r2SCAN run on V4AgTe8 in I-4m2, I substituting for Te (4-fold site), 1 in 16 finished: DOS near EF (about ±0.4 eV) = 0.484 states/eV per atom, electron spin polarization in an energy window around EF = 48.05 %, total spin magnetic moment of the cell = 13.05 μB, largest on-site spin moment = 1.993 μB
r2SCAN run on Cu3Sn in P6_3/mmc, #194, substitutional Mg on the Sn site (Mg_{Sn}), on 1 of 6 sublattice sites finished: length of lattice vector a = 5.470 Å, unit-cell parameter c = 4.281 Å, average distance from the dopant site to its 12 nearest neighbors = 2.708 Å, ΔV/V (per-atom volumes) = -1.208 %
HSE06 run on Ca2NbN3 in C2/c, #15 finished: CBM effective mass = 0.52 m0
PBEsol run on V6PtGa in Pm-3, #200, substitutional Zn on the Ga site (Zn_{Ga}), on 1 of 4 sublattice sites finished: energy of substitution = 0.83 eV
PBEsol run on Sr2Pd4Sn3As in P-4m2, #115, neutral Sn-site vacancy (V_{Sn}) (4-fold site), relative to the pure elements, supercell of 30 atoms finished: E_form = 0.95 eV
HSE06 run on ScNb2Rh9 in P4/mmm finished: ΔHf = -0.74 eV atom⁻¹
SOGGA11 run on PbFCl-type TbOCl finished: calculated max. energy gap near EF = 2.346 eV, calculated electronic gap between occupied and empty levels = 0.000 eV
HSE06 run on Mg3RuRh2Sn3 in P-62m, #189 finished: DOS near EF (about ±0.4 eV) = 0.367 states/eV per atom